First-principles data

Sr₂Ag₄SnBi₃ (P-4m2, tetragonal) / r²SCAN+rVV10 / unscreened plasma energy of free electrons 3.55 eV / least unscreened plasma energy over polarisations 1.68 eV / lowest plasmon 11.26 eV / sunlight absorbed by an opaque piece 46 % / daylight through a 10 nm film 32 % / width of hyperbolic range 0.39 eV
Ca₃Ni₂Si₃ (Cmcm, orthorhombic) / r²SCAN / unscreened plasma energy of free electrons 3.70 eV / least unscreened plasma energy over polarisations 2.36 eV / lowest plasmon 14.24 eV / plasmonic quality −ε1/ε2 at 633 nm 0.06 / sunlight absorbed by an opaque piece 45 % / daylight through a 10 nm film 38 %
RbTaTe₃ (P6₃/mmc, hexagonal) / r²SCAN+rVV10 / unscreened plasma energy of free electrons 1.37 eV / least unscreened plasma energy over polarisations 1.28 eV / lowest plasmon 14.46 eV / plasmonic quality −ε1/ε2 at 633 nm 0.14 / sunlight absorbed by an opaque piece 63 % / daylight through a 10 nm film 61 %
La₆In₅Sb (Immm, orthorhombic) / r²SCAN / unscreened plasma energy of free electrons 3.07 eV / least unscreened plasma energy over polarisations 2.82 eV / lowest plasmon 11.84 eV / plasmonic quality −ε1/ε2 at 633 nm 0.22 / sunlight absorbed by an opaque piece 42 % / daylight through a 10 nm film 25 %
PdPtGe₄ (Pnc2, orthorhombic) / r²SCAN / unscreened plasma energy of free electrons 3.79 eV / least unscreened plasma energy over polarisations 3.15 eV / lowest plasmon 18.04 eV / sunlight absorbed by an opaque piece 42 % / daylight through a 10 nm film 19 % / width of hyperbolic range 0.00 eV
CaPdGe3 (P2/m) / r²SCAN / unscreened plasma energy of free electrons 4.30 eV / least unscreened plasma energy over polarisations 2.49 eV / lowest plasmon 14.41 eV / sunlight absorbed by an opaque piece 44 % / daylight through a 10 nm film 28 % / width of hyperbolic range 0.00 eV
Hf6MoPt (I4/mmm) / r²SCAN / unscreened plasma energy of free electrons 3.51 eV / least unscreened plasma energy over polarisations 2.69 eV / lowest plasmon 16.99 eV / sunlight absorbed by an opaque piece 41 % / daylight through a 10 nm film 23 % / width of hyperbolic range 0.00 eV
SrCuGa₄ (Cmcm, orthorhombic) / r²SCAN / unscreened plasma energy of free electrons 5.46 eV / least unscreened plasma energy over polarisations 5.03 eV / lowest plasmon 13.29 eV / plasmonic quality −ε1/ε2 at 633 nm 0.79 / sunlight absorbed by an opaque piece 26 % / daylight through a 10 nm film 17 %
Ru₂MnGe (Fm-3m, cubic) / r²SCAN / unscreened plasma energy of free electrons 3.83 eV / sunlight absorbed by an opaque piece 47 % / daylight through a 10 nm film 17 % / mean interband ε2 from 800 to 2500 nm 20
CaYCu₂Si₂ (P-3m1, trigonal) / r²SCAN / unscreened plasma energy of free electrons 3.83 eV / least unscreened plasma energy over polarisations 0.66 eV / lowest plasmon 2.96 eV / width of clear window above plasmon 0.00 eV / plasmonic quality −ε1/ε2 at 633 nm 0.72 / sunlight absorbed by an opaque piece 41 %
La2AuSe (Cmcm) / r²SCAN+rVV10 / unscreened plasma energy of free electrons 3.20 eV / least unscreened plasma energy over polarisations 1.43 eV / lowest plasmon 12.01 eV / plasmonic quality −ε1/ε2 at 633 nm 0.56 / sunlight absorbed by an opaque piece 47 % / daylight through a 10 nm film 57 %
Sc₃CuGa₃Ge₂ (P-62m, hexagonal) / r²SCAN / unscreened plasma energy of free electrons 3.66 eV / least unscreened plasma energy over polarisations 3.30 eV / lowest plasmon 15.29 eV / sunlight absorbed by an opaque piece 43 % / daylight through a 10 nm film 20 % / width of hyperbolic range 0.00 eV
La₃ScSi₂ (Immm, orthorhombic) / r²SCAN / unscreened plasma energy of free electrons 2.31 eV / least unscreened plasma energy over polarisations 1.78 eV / lowest plasmon 13.04 eV / sunlight absorbed by an opaque piece 48 % / daylight through a 10 nm film 29 % / width of hyperbolic range 0.00 eV
Rh₃Zn₂Al (Cmmm, orthorhombic) / r²SCAN / unscreened plasma energy of free electrons 6.15 eV / least unscreened plasma energy over polarisations 6.03 eV / lowest plasmon 19.30 eV / plasmonic quality −ε1/ε2 at 633 nm 0.05 / sunlight absorbed by an opaque piece 39 % / daylight through a 10 nm film 30 %
Mg8NiIr2 (C2/m) / r²SCAN / unscreened plasma energy of free electrons 4.87 eV / least unscreened plasma energy over polarisations 4.46 eV / lowest plasmon 13.49 eV / plasmonic quality −ε1/ε2 at 633 nm 0.55 / sunlight absorbed by an opaque piece 33 % / daylight through a 10 nm film 29 %
WPd₂Pt₃ (P2/m, monoclinic) / r²SCAN / unscreened plasma energy of free electrons 5.66 eV / least unscreened plasma energy over polarisations 3.46 eV / plasmonic quality −ε1/ε2 at 633 nm 0.24 / sunlight absorbed by an opaque piece 28 % / daylight through a 10 nm film 13 % / width of hyperbolic range 0.00 eV
Cu₂GaAl₂ (Pmmn, orthorhombic) / r²SCAN / unscreened plasma energy of free electrons 6.00 eV / least unscreened plasma energy over polarisations 4.67 eV / lowest plasmon 15.60 eV / sunlight absorbed by an opaque piece 35 % / daylight through a 10 nm film 12 % / width of hyperbolic range 0.00 eV
V₃CAs (Cmcm, orthorhombic) / r²SCAN / unscreened plasma energy of free electrons 3.48 eV / least unscreened plasma energy over polarisations 3.02 eV / plasmonic quality −ε1/ε2 at 633 nm 0.12 / sunlight absorbed by an opaque piece 41 % / daylight through a 10 nm film 22 % / mean interband ε2 from 800 to 2500 nm 44
Y₈BiSb₃Te₄ (R-3m, rhombohedral) / r²SCAN+rVV10 / unscreened plasma energy of free electrons 4.35 eV / least unscreened plasma energy over polarisations 4.26 eV / lowest plasmon 1.33 eV / width of clear window above plasmon 0.02 eV / sunlight absorbed by an opaque piece 58 % / daylight through a 10 nm film 51 %
NiPd₂Sn₄ (C2/m, monoclinic) / r²SCAN / unscreened plasma energy of free electrons 5.55 eV / least unscreened plasma energy over polarisations 4.29 eV / lowest plasmon 14.63 eV / plasmonic quality −ε1/ε2 at 633 nm 0.13 / sunlight absorbed by an opaque piece 33 % / daylight through a 10 nm film 18 %
CaRhPtGe2 (I-4m2) / r²SCAN / unscreened plasma energy of free electrons 4.01 eV / least unscreened plasma energy over polarisations 3.78 eV / lowest plasmon 14.73 eV / plasmonic quality −ε1/ε2 at 633 nm 0.20 / sunlight absorbed by an opaque piece 45 % / daylight through a 10 nm film 36 %
Sr₂BiF₈ (Immm, orthorhombic) / r²SCAN / unscreened plasma energy of free electrons 1.07 eV / least unscreened plasma energy over polarisations 0.07 eV / lowest plasmon 0.98 eV / interband onset 2.87 eV / width of clear window above plasmon 1.89 eV / sunlight absorbed by an opaque piece 89 %
Cs3Ag2CaBr9 (P-3m1) / r²SCAN+rVV10 / unscreened plasma energy of free electrons 1.00 eV / least unscreened plasma energy over polarisations 0.67 eV / lowest plasmon 1.41 eV / width of clear window above plasmon 0.00 eV / sunlight absorbed by an opaque piece 76 % / daylight through a 10 nm film 92 %
Pd5ZnSe (P4/mmm) / r²SCAN / unscreened plasma energy of free electrons 2.97 eV / least unscreened plasma energy over polarisations 2.60 eV / plasmonic quality −ε1/ε2 at 633 nm 0.44 / sunlight absorbed by an opaque piece 35 % / daylight through a 10 nm film 21 % / width of hyperbolic range 0.00 eV
La₆CP₂S₃ (C2/m, monoclinic) / r²SCAN+rVV10 / unscreened plasma energy of free electrons 3.54 eV / least unscreened plasma energy over polarisations 3.37 eV / lowest plasmon 11.64 eV / sunlight absorbed by an opaque piece 67 % / daylight through a 10 nm film 66 % / width of hyperbolic range 0.00 eV
YPdPt (Cmcm) / r²SCAN / unscreened plasma energy of free electrons 4.57 eV / least unscreened plasma energy over polarisations 4.13 eV / lowest plasmon 11.69 eV / plasmonic quality −ε1/ε2 at 633 nm 0.05 / sunlight absorbed by an opaque piece 44 % / daylight through a 10 nm film 29 %
NbNiB (Cmcm, orthorhombic) / r²SCAN / unscreened plasma energy of free electrons 3.41 eV / least unscreened plasma energy over polarisations 2.34 eV / lowest plasmon 20.45 eV / sunlight absorbed by an opaque piece 42 % / daylight through a 10 nm film 18 % / width of hyperbolic range 0.00 eV
Mg₃Rh₃Zn₂B (P-62m, hexagonal) / r²SCAN / unscreened plasma energy of free electrons 3.99 eV / lowest plasmon 14.93 eV / sunlight absorbed by an opaque piece 46 % / daylight through a 10 nm film 26 % / width of hyperbolic range 0.00 eV / mean interband ε2 from 800 to 2500 nm 26
La₃Ag₂Ga₄ (C2/m, monoclinic) / r²SCAN / unscreened plasma energy of free electrons 2.52 eV / least unscreened plasma energy over polarisations 2.31 eV / lowest plasmon 12.37 eV / plasmonic quality −ε1/ε2 at 633 nm 0.14 / sunlight absorbed by an opaque piece 44 % / daylight through a 10 nm film 25 %
SrYNi₂Ge₄ (Amm2, orthorhombic) / r²SCAN / unscreened plasma energy of free electrons 4.66 eV / least unscreened plasma energy over polarisations 3.37 eV / lowest plasmon 15.29 eV / sunlight absorbed by an opaque piece 46 % / daylight through a 10 nm film 33 % / width of hyperbolic range 0.00 eV
Mn₂CuAl₃ (P4/mmm, tetragonal) / r²SCAN / unscreened plasma energy of free electrons 4.20 eV / least unscreened plasma energy over polarisations 3.75 eV / lowest plasmon 17.40 eV / plasmonic quality −ε1/ε2 at 633 nm 0.09 / sunlight absorbed by an opaque piece 40 % / daylight through a 10 nm film 23 %
Sc2NiPt (P4/mmm) / r²SCAN / unscreened plasma energy of free electrons 6.63 eV / least unscreened plasma energy over polarisations 6.46 eV / lowest plasmon 12.81 eV / plasmonic quality −ε1/ε2 at 633 nm 0.51 / sunlight absorbed by an opaque piece 38 % / daylight through a 10 nm film 50 %